We ran transition-state theory on r2SCAN+rVV10 on the reaction O-H* + HfCl4 → O-HfCl3* + HCl at a full inhibitor layer of FC6H4NH2 (bound by FC6H4NH2 + OH* → C6H5NF* + H2O; 3.3 per nm²) on amorphous HfO2 with 6.7 OH per nm² (1.19 nm² cell, gas at 10 Pa) (remark: not checked against measurements; from a constrained structure, not a true saddle; one patch of a glass that a learned potential made; the top may be a constrained point on the way into the layer; with estimated vibrations) and found that its lg(r_net / s⁻¹) per site, competing pathways excluded, T = 150 °C is 2.9, its lg(r_net / s⁻¹) per site, competing pathways excluded, T = 250 °C is 2.2 and its lg(r_net / s⁻¹) per site, competing pathways excluded, T = 350 °C is 1.8. We ran transition-state theory on ωB97M-V//r2SCAN+rVV10 on the reaction MoH2(C5H5)* + H2 → MoH3* + CpH on methylated amorphous SiO2 (a model of SiOCH), with 2.8 Si-CH3 and 1.4 OH per nm², carrying the product of O-H* + MoCp2H2 → O-MoH2(C5H5)* + CpH (1.45 nm² cell, gas at 10 Pa) (remark: not checked against measurements; a higher saddle may lie on the way; an unconfirmed saddle; one patch of a glass that a learned potential made; the slab may have a lower form) and found that its lg(r_net / s⁻¹) per site, competing pathways excluded, T = 150 °C is -28.2, its lg(r_net / s⁻¹) per site, competing pathways excluded, T = 250 °C is -21.2, its lg(r_net / s⁻¹) per site, competing pathways excluded, T = 350 °C is -16.5 and its lg(r_net / s⁻¹) per site, competing pathways excluded, T = 450 °C is -13.1. When the reaction MoO2Cl2 → MoOCl2* + O* at a full inhibitor layer of aniline (bound by aniline → C6H6N* + ½ H2; 3.5 per nm²) on W(110), with half a layer of O in threefold hollows (2×1) (1.70 nm² cell, gas at 10 Pa) is calculated with transition-state theory on optB88-vdW//r2SCAN+rVV10 (remark: not checked against measurements; from a constrained structure, not a true saddle; the product can fall back, so it assumes a further step that takes 1 s; the top may be a constrained point on the way into the layer; with estimated vibrations), the lg(r_net / s⁻¹) per site, competing pathways excluded, T = 250 °C is -11.6, the lg(r_net / s⁻¹) per site, competing pathways excluded, T = 400 °C is -12.1 and the lg(r_net / s⁻¹) per site, competing pathways excluded, T = 550 °C is -12.4. We ran transition-state theory on r2SCAN+rVV10 on the reaction RuCpEt(CO)2 → Ru(C5H5)Et(CO)* + CO* (RuCpEt(CO)2 = dicarbonyl(cyclopentadienyl)(ethyl)ruthenium) at a full inhibitor layer of acetylacetone (enol) (bound by Hacac → C5H7O2* + ½ H2; 3.4 per nm²) on pristine TiN(100) (1.78 nm² cell, gas at 10 Pa) (remark: not checked against measurements; from a constrained structure, not a true saddle; its electronic state is in doubt; the final products' energy is unknown; with estimated vibrations) and found that its lg(r_net / s⁻¹) per site, competing pathways excluded, T = 150 °C is -43.5, its lg(r_net / s⁻¹) per site, competing pathways excluded, T = 250 °C is -35.6 and its lg(r_net / s⁻¹) per site, competing pathways excluded, T = 350 °C is -30.2.